Simulation summary

- SrMg2Se3 (Immm): r²SCAN electron effective mass m* 0.19 mₑ
- AgBiF4 (P4/mmm): r²SCAN electron effective mass m* 0.50 mₑ
- InAl5As4P2 (P3m1): PBEsol electron effective mass m* 0.39 mₑ
- Ag2PbZrS2Se2 (No. 5): r²SCAN electron effective mass m* 0.62 mₑ